Compound	Symmetry	Case	Theory	Remark	Result
wurtzite GaN	P63mc	B on Ga's site next to interstitial Be, charge +2, Cs symmetry, local vibrational mode: the 5th highest of 13	r2SCAN	may lie within the host's longitudinal optical band	¹¹B→¹⁰B isotope shift of the harmonic frequency for the defect's B atom 2.2 cm-1
4H-CSi	-	antisite silicon on the carbon sublattice adjacent to antisite silicon on the carbon sublattice, 4H polytype, charge +1, Cs symmetry, local vibrational mode: the highest of 3, in a phonon gap	r2SCAN	its lab check passed, but had no case like this	Δω_harm (²⁸Si→³⁰Si at defect Si) -3.8 cm-1